When monoclinic Co5Fe3SnTa3 [#8] is calculated with r2SCAN meta-GGA, the electronic density of states near the Fermi level (within about 0.4 eV) is 1.014 states/eV per atom, the DOS spin polarization near E_F is -16.38 % and the maximum site-projected spin moment is 2.436 Bohr magnetons.
When the L12 CrPt3(3 1 1) surface (d_slab = 4.7 Å) is calculated with GGA-PBEsol, the magnetic moment is 0.60 μB/atom.
We ran DFT-LDA on orthorhombic Al4FeY [#51] and found that its electronic density of states near the Fermi level (within about 0.4 eV) is 0.502 states/eV per atom.
We ran r2SCAN meta-GGA on a Mo_Si center (site 5 of 5) in 15R-CSi [#160] (doped with 2.86% molybdenum) and found that its cell parameter a is 3.089 Å, its unit-cell parameter c is 37.90 Å, its average bond length at the dopant site (4 nearest neighbors) is 2.037 Å and its volume change per atom is 1.046 %.
We ran r2SCAN meta-GGA on Y6Co3PdAu2C3 [C2/m] and found that its crystallographic density D_x is 7.708 g/cc, its mean NN distance is 2.327 Å, its cell parameter a is 10.09 Å, its b is 7.054 Å, its unit-cell parameter c is 7.910 Å and its β (conventional cell) is 107.4 degrees.
We ran HSE06 hybrid DFT on tetragonal AuCa2Pt4Sn3 [#115] and found that its electronic density of states near the Fermi level (within about 0.4 eV) is 0.350 states/eV per atom.
We ran HISS on a neutral Va_Ga center (next to 8 Ga, 2 Hf and 2 Sc) in tetragonal Ga6HfSc [#123] (32-atom host supercell) (remark: doubtful) and found that its electronic density of states near the Fermi level (within about 0.4 eV) is 0.256 states/eV per atom.
We ran r²SCAN+D4 on the monoclinic AgBi2FS3(0 1 0) surface [#11] (d_slab = 3.9 Å) and found that its VBM depth below vacuum is 5.69 eV.
When a Cr_Au center in L12 AuCu3 [#221] (1 in every 8 substituted) is calculated with mBEEF, the electronic density of states near the Fermi level (within about 0.4 eV) is 0.278 states/eV per atom, the DOS spin polarization near E_F is -1.91 % and the maximum site-projected spin moment is 3.670 Bohr magnetons.
We ran PET-OMAD-S (machine-learned potential) on a neutral Pd vacancy (site 2 of 3) in Sr2Pd4CuGe3 [P-4m2] (30-atom cell, from the pure elements) and found that its defect formation energy is 1.60 eV.
When monoclinic Cr2Cu2S6Sb [#12] is calculated with GGA-PBEsol, the E_form is -0.40 eV per atom.
When the orthorhombic Al2AuCa(0 0 1) surface [#63] (d_slab = 14.0 Å) is calculated with TM, the computed band-gap energy is 0.00 eV.